First-principles data

r2SCAN meta-GGA gives Al solute atom in the [001]-tilt Σ5 (210) symmetric grain boundary of bcc W (solute on the W site 1.0 Å away from the interface plane, boundary area of 0.90 nm² per solute atom) (remark: this method missed its lab check) a solute binding energy relative to a substitutional site in bulk W, negative if bound of -0.32 eV.